According to r²SCAN+rVV10, Cs2Ta(O2)F5 in P1 has a net magnetization of 0.0 μB/atom. According to PBEsol+DMFT at 600 K, MnTiI4 in No. 164 (double counting: following, kelvin: 600) has a magnetic-ion contribution to the states at the poorer edge of that gap of 90 %.